DFT results

* hexagonal tantalum arsenide(10-10) slab (space group P6$_3$/mmc), thickness t = 17.3 Å: r2SCAN surface energy 1.60 J/m2
* orthorhombic Ba$_5$Sb$_4$(001) slab (space group Cmce), thickness t = 9.0 Å: r2SCAN ionization energy 2.75 eV
* monoclinic ordered SiS$_{0.5}$Se$_{1.5}$ (space group Cm), Cl at the Se position (Cl$_{\mathrm{Se}}$) (site 3 of 3), 1 in every 18 substituted: HSE06+D3 theoretical widest gap near the Fermi level 2.272 eV, theoretical gap between filled and empty levels 0.713 eV, net spin moment of the cell 1 μB, largest spin moment on one atom 0.141 μB
* tetragonal Hf$_2$FeIr (space group P4/mmm), neutral Fe vacancy (V$_{\mathrm{Fe}}$), 32 atoms per supercell: PBEsol density of states within about 0.4 eV of the Fermi level 0.587 states/eV per atom, spin polarisation near the Fermi level 24.08 %, net spin moment of the cell 3.648 μB, largest spin moment on one atom 1.141 μB